## AlGaN2 [P3m1], Si_Al defect (site 2 of 2), 1-in-8 doping, with +1.6% equibiaxial strain parallel to (0001)
DFT-PBEsol results
lattice parameter along the a axis: 3.197 Å
unit cell dimension c: 10.12 Å
mean distance between the dopant and its 4 nearest neighbours: 1.809 Å
volume change per atom: 0.204 %

## In3As2Sb [P3m1], S_Sb defect, 1/4 substitution
DFT-PBEsol results
lattice parameter along the a axis: 4.400 Å
unit cell dimension c: 10.70 Å
mean distance between the dopant and its 4 nearest neighbours: 2.671 Å
volume change per atom: -1.489 %